Mg2Sc2Ag3 [R-3m, No. 166] by PET-MAD-S 1.6 (machine-learned potential) -> B0 56 GPa